- Mn-Co-Al compound Mn2Co2Al7 (space group #12), dilute Ag impurity: DFT (r2SCAN) (remark: it replaces Co; with a chemical potential of -1.03 eV for the replaced atom) ΔH_sol (elemental solute reference) 0.01 eV